ZnHPO4·H2O (P-1) by r2SCAN+rVV10 → formation energy -1.7 eV per atom